{"compound": "Si on Hf's site near the interface of monoclinic HfO2(001) on amorphous SiO2", "system": "5.8 Å into monoclinic HfO2 from interface 1, site bonded to 7 O", "method": "HSE", "remark": "one site in one model; a metastable level; its depth differs with its charge; this method missed its lab check", "Fermi level above the monoclinic HfO2 VBM at which charge states +1 and 0 have equal formation energy [eV]": 0.81, "(+1/0) trap depth below the conduction band of monoclinic HfO2 (EC − ET) [eV]": 4.87, "thermodynamic transition level ε(+1/0) relative to the valence band maximum of amorphous SiO2 [eV]": 1.37, "thermodynamic transition level (+1/0), energy below the conduction band minimum of amorphous SiO2 [eV]": 6.10}
{"compound": "2H-MoS2", "space_group": "P63/mmc", "system": "C on S's site next to C on S's site, 2H polytype, at the measured lattice, charge -2, D3h symmetry, atom: the other of the defect's two C, with 1 C and 3 Mo as neighbours", "method": "r²SCAN", "largest wavenumber from the one-atom partial Hessian (rest of the lattice frozen) [cm⁻¹]": 678, "single-atom vibrational frequency along the axis of intermediate stiffness with all other atoms frozen [cm⁻¹]": 674, "Einstein-oscillator wavenumber ν̃_E for one atom vibrating along its axis of smallest force constant in an otherwise rigid lattice [cm⁻¹]": 573}
{"compound": "a-Al2O3-coated a-InGa3Zn2O8", "system": "O atom (bonded to 1 H at 0.98 Å, 1 Ga at 1.85 Å and 1 Zn at 2.00 Å; bonded to the added H; 1.6 Å into the amorphous InGa3Zn2O8 from the interface) at a Ga vacancy with added H (charge 0; 1.5 Å into the amorphous InGa3Zn2O8 from the interface) in a stack", "method": "r2SCAN ΔSCF on HSE06 geometries", "remark": "atoms' shifts narrowly missed their lab check; one small model of the interface; includes a wider rearrangement of the stack; atoms move off their sites", "O 1s binding energy shift with respect to the same atom without the defect [eV]": 1.18}
{"compound": "a-In–Ga–Zn–O with cation ratio In:Ga:Zn = 1:3:6", "system": "O atom (neighbours Zn at 1.97 Å (which has 4 O), Zn at 2.04 Å (4 O), In at 2.09 Å (5 O), In at 2.33 Å (6 O); 2.45 Å from the defect) at an O vacancy (charge 0; the missing O was bonded to 1 Ga and 3 Zn; nearest metals Ga at 1.4 Å, Zn at 1.7 Å, Zn at 1.8 Å, Zn at 2.5 Å and Zn at 3.5 Å)", "method": "HSE06 ΔSCF on r2SCAN geometries", "remark": "not checked against measurements; a learned potential made the glass", "EB(O 1s) − ⟨EB(O 1s, defect-free film)⟩ [eV]": -0.03}
{"compound": "silicon-I", "system": "Bi_Si-Au_Si, charge +1, spin 3/2, about C3v symmetry, nucleus: Si with 3 Si at 2.34 Å and 1 Bi at 2.62 Å, 4.41 Å from the atom with the most spin, mean of 3 alike", "method": "r2SCAN on HSE06 geometries", "remark": "the ground state is unsure", "spin-up minus spin-down electron count in the atom's Voronoi cell [electrons]": 0.059}
{"compound": "the gas-phase abstraction Ir(EtCp)(CO)2 + Cl → Ir(cyclo[C(CH2CH2)CHCHCHCH])(CO)2 + HCl", "method": "PW6B95-D3(BJ)//ωB97X-D3(BJ)", "remark": "the same calculation in ωB97M-V missed its lab check on transition metals' reaction enthalpies", "ΔrH(298 K) [kJ/mol]": -7.6}
{"compound": "orthorhombic antimony trisulfide", "system": "Si_S defect, substitutional on Wyckoff letter c (multiplicity 4), antimony coordination number 3, mean neighbour distance 2.75 Å", "method": "DD-RSH-CAM", "charge-state transition level (+4/0) referenced to the VBM [eV]": 1.22, "charge-state transition level (+4/0) under the CBM [eV]": 0.59, "charge-state transition level (0/−2) referenced to the VBM [eV]": 1.29, "charge-state transition level (0/−2) under the CBM [eV]": 0.52}
{"compound": "the reactant complex of the gas-phase oxidative addition Ru(tmm)(CO)2 + PH3 → RuH(PH2)(tmm)(CO)2", "system": "singlet; tmm: trimethylenemethane", "method": "PW6B95-D3(BJ)//ωB97X-D3(BJ)", "remark": "not checked against measurements", "relative enthalpy at 298 K (vs. separated reactants) [kJ/mol]": -157.5}
{"compound": "silicon–carbon bond scission by the HF2⁻ ion in water for SiC or SiCO modeled as the cluster SiF3-C(SiH3)3", "system": "1 M etchant, 3 more waters treated explicitly, associative channel", "method": "PBE0-D3(BJ)/SMD//B3LYP-D4", "remark": "this method missed its lab check", "ΔGRC relative to isolated reactants (T = 25 °C) [kJ/mol]": 33.5, "ΔG(INT1, adduct) at 25 °C relative to separated reactants [kJ/mol]": 5.4, "Gibbs free energy ΔG at 25 °C of the second transition state, in which the Si–F bond forms and hydrogen is transferred, referenced to infinitely separated reactants [kJ/mol]": 22.2, "Gibbs free energy of the second intermediate (adduct) relative to the separated reactants at 25 °C [kJ/mol]": 13.8, "relative Gibbs energy of IM3 at 25 °C (bond broken, new group bound to the center, separated reactants = 0) [kJ/mol]": 71.5, "relative Gibbs energy of the post-reaction complex (25 °C, separated reactants as zero) [kJ/mol]": -98.1}
{"compound": "amorphous In-Ga mixed oxide with a molar In-to-Ga ratio of 2:1", "system": "In atom (with a share of the trapped electrons; neighbours O at 2.13, 2.17, 2.24 and 2.40 Å; nearest metal Ga at 2.99 Å; 4.08 Å from the defect) at interstitial H (charge -1; as a hydroxyl; nearest metals In at 2.4 Å, In at 2.5 Å, In at 2.5 Å, In at 2.9 Å and Ga at 3.2 Å)", "method": "HSE06 on r2SCAN geometries", "remark": "such values missed their lab check, which had only other elements; a learned potential made the glass; it may ionize in a larger cell; metals trap two of the electrons, and in HSE06 such forms are almost never as stable as charge +1; includes a lasting rearrangement of the glass", "¹¹⁵In quadrupolar coupling constant C_Q [MHz]": -259, "asymmetry parameter η of the electric field gradient tensor": 0.72}
{"compound": "amorphous Ga-Zn mixed oxide with a molar Ga-to-Zn ratio of 2:1", "system": "Ga atom (bonded to 4 O; 3.29 Å from the defect) at an O vacancy holding two H (charge +2; as one H on metal and a hydroxyl; the missing O was bonded to 2 Ga and 1 Zn; nearest metals Zn at 1.7 Å, Ga at 1.8 Å, Ga at 3.1 Å, Ga at 3.3 Å and Ga at 3.3 Å)", "method": "r²SCAN", "remark": "such values missed their lab check; a learned potential made the glass; includes a lasting rearrangement of the glass", "⁷¹Ga C_Q [MHz]": 19.6, "asymmetry parameter η of the electric field gradient tensor": 0.59}
{"compound": "Ge(111) with a single hydrogen atom chemisorbed on each first-layer germanium atom", "system": "etch step (*Ge)SiI3 + H(g) → *Ge• + SiHI3(g) (H• breaking the last Si-Ge back bond, from the Si side), simulation box with 1.25 nm² in-plane area", "method": "HSE06-D3(BJ)//r2SCAN+rVV10", "remark": "this method missed its lab check on barriers; a lower path may exist; a state is metallic, and so sensitive to the k-mesh; any barrier to the etchant's arrival is left out; for an etchant aimed at that atom, though a free one may go elsewhere; its electronic state is in doubt; semilocal DFT tends to lower or remove radicals' barriers", "E_act (measured from the beginning of the reaction pathway) [eV]": -0.02}
{"compound": "chlorinated monoclinic HfO2(-111) with 2.3 terminal Cl per nm² and 6.9 bridging Cl per nm²", "system": "one impact of a neutral 25 eV Ar atom, 0° incidence, aimed 0.1 Å from the midpoint of the widest opening between the uppermost atoms, line of flight 0.14 Å from an O atom lying 0.6 Å beneath the top and 1.89 Å from a Hf atom lying 0.1 Å beneath the top, T_slab = 0 K", "method": "r2SCAN molecular dynamics", "remark": "not checked against measurements; one trajectory, not a mean", "number of slab bonds broken and not re-formed between the remaining atoms after relaxation": 9, "number of bonds created between the surviving slab atoms after relaxation": 6}
{"compound": "trigonal V2N (divanadium nitride)", "space_group": "No. 162", "system": "O_i defect, alternative local-minimum site for O (6 V, 1 N neighbours, host N displaced off lattice), 1.89 Å from the nearest ideal V position", "method": "r2SCAN+rVV10 on rescaled r2SCAN geometries", "remark": "not checked against measurements", "ΔE without ZPE vs. the lowest-energy r2SCAN site (O next to 6 V and 2 N) [eV]": 0.07}
{"compound": "polar Pca2₁ Hf0.5Zr0.5O2 with cation-site fractions of 3.12% Si and 3.12% Ce", "system": "zero stress, single Hf15Zr15SiCeO64 SQS cell, homogeneous polarization switching with polar and spacer layers interchanged", "method": "GGA-PBEsol", "remark": "the same calculation in r2SCAN+rVV10 missed its lab check; another path to the same state is lower; real films switch at far lower fields", "intrinsic coercive field for forward switching, from the steepest slope of the energy path [MV/cm]": 12.5, "intrinsic switching field from the maximum slope of the energy path, backward [MV/cm]": 13.8}
{"compound": "dissociation of an isolated TaCl4(NiPr2) molecule into TaCl3(NiPr2) and Cl⁻ upon capture of a free electron", "method": "ωB97M-V//ωB97X-D3(BJ)", "remark": "not checked against measurements", "0 K thermochemical limit for the reaction [eV]": 0.00}